Computed values

crystal; space group; system; functional; remark; result
Pb2SrHf2O7; I4/mmm; -; PET-MAD-S 1.6 (machine-learned potential); -; V/N 15 Å³/atom
VCrB4; Pmmm; -; RPA@PBEsol; doubtful: it includes the strain energy of another functional's geometry; enthalpy of mixing ΔH_mix from the P6/mmm end members VB2 and CrB2 -0.179 meV atom⁻¹
SnSi5C6; Pmm2; -; PET-OMAD-S (machine-learned potential); -; compression modulus 196 GPa
Ti2RuMoN2; Imm2; -; PET-OMAD-S (machine-learned potential); -; compression modulus 239 GPa
AlBNP; Pmc21; -1.5% biaxial strain in the (100) plane; PET-OMat-S+D3(BJ) (machine-learned potential); -; "strain energy E_s 6.295 meV atom⁻¹; mean in-plane normal stress in the tension-positive convention -6.001 GPa"
Al3In3NP5; P3m1, trigonal; -; hybrid DFT (HSE06); -; formation energy from the elements -0.4 eV atom⁻¹
Br2FLa; P63/mmc, hexagonal; -0.75% [11-20] uniaxial strain; PET-MAD-S 1.6+D3(BJ) (machine-learned potential); -; lowest zone-centre optic mode frequency (negative when imaginary) 19.14 1/cm
MoReS3Te; P3m1; -; rVV10; -; V/N 20 Å³/atom